First-principles data

alpha-P4S3 (Pnma) by r2SCAN+D3 -> computed least direct gap 2.70 eV